Simulation summary

| Formula | Symmetry | Theory | Remark | Result |
|---|---|---|---|---|
| Ni(ClO4)2 | No. 148 | rev-vdW-DF2 | the magnetic order is undecided | net magnetization 0.2 μB per atom |
| TlThN | P4/nmm | r2SCAN | - | shear modulus μ 20 GPa; Young's modulus 55 GPa |